First-principles data

LAK run on boron nitride (BN), film with its surfaces parallel to the (110) planes, about 8 Å thick finished: ionization potential = 6.85 eV
GFN1-xTB (tight binding) run on orthorhombic ordered Ta0.5Nb0.5W6 in Cmmm finished: bulk modulus = 300 GPa